Compound & Space group & Case & Method & Remark & Surface energy σ [J/m2] \\
\hline
Pt3Sn4Se4(010) surface & P1, No. 1 & - & r2SCAN+rVV10 & - & 0.2 \\
MnAg3In2 & Pm & (20-1) surface & r2SCAN meta-GGA & - & 0.7 \\
GaB4As5(130) surface & I-4, No. 82 & - & r2SCAN+rVV10 & - & 1.4 \\
NaZrPd6(100) surface & P4/mmm, No. 123 & - & r2SCAN meta-GGA & - & 1.2 \\
ZrZn2Al(111) surface & P4/mmm, No. 123 & - & r2SCAN meta-GGA & - & 1.8 \\
Hf2TiO6(311) surface & C2/c, No. 15 & - & r2SCAN+U & - & 1.2 \\
Mo3NH3(0001) surface & P-3m1, No. 164 & terminated at a different atomic plane & r2SCAN meta-GGA & perhaps lowered by a distortion & 0.1 \\
La2AcS4(130) surface & Cmcm, No. 63 & - & DFT (PBEsol) & - & 0.6 \\
NiRhP6(011) surface & C2/m, No. 12 & - & r2SCAN meta-GGA & - & 1.1 \\
La2WO6(001) surface & Ccce, No. 68 & - & r2SCAN meta-GGA & - & 0.8 \\
LuCoSi(101) surface & Pnma, No. 62 & - & r2SCAN meta-GGA & - & 1.4 \\
SrNdAlGeO6(001) surface & P4/n, No. 85 & - & r2SCAN meta-GGA & - & 1.3 \\